| formula | space group | system | method | remark | result |
|---|---|---|---|---|---|
| K2LiP | Cmcm | - | WC | - | volume per atom 28 A^3/atom |
| SnReS4 | C2/m | at 4 GPa | r2SCAN-L | - | D(E) averaged from about 0.2 eV below to about 0.2 eV above EF 0.521 states/eV per atom; electron spin polarization in an energy window around EF 12.87 %; largest on-site spin moment 0.576 μ_B |
| tetragonal MnPt5Sb | P4/mmm | - | DFT (PBEsol) | - | c44 83.79 GPa; Voigt-Reuss-Hill Poisson ratio ν_VRH 0.335; aggregate compressional wave velocity VP 4.314 km/s; transverse acoustic velocity vT in polycrystalline form 2.150 km/s; Debye temperature from elastic constants 282.1 K |
| rhombohedral MnFe3Ga4 | R3 | - | PET-OMat-S (machine-learned potential) | - | Hill shear modulus 33.74 GPa; VRH Young's modulus 92.11 GPa; c11 169.2 GPa; c12 103.6 GPa; c13 79.71 GPa; c33 161.8 GPa |
| tetragonal Zr6VCrMn8 | I4/mmm | - | PET-OMat-S (machine-learned potential) | - | minimum optical phonon frequency ω_min at the Γ point (imaginary modes negative) 57.34 1/cm |
| rhombohedral Re3PtS4Te4 | R3m | - | DFT-LDA | - | D(E) averaged from about 0.4 eV below to about 0.4 eV above EF 0.419 states/eV per atom |
| C2Cl4N3Sb | Cmcm | - | DFT-LDA | doubtful: it includes the strain energy of another functional's geometry | formation energy per atom -0.2 eV/atom |
| monoclinic NaCa2Fe2N3 | Cc | - | r2SCAN meta-GGA | doubtful | hole effective mass mh* harmonically averaged over directions 1.192 m0 |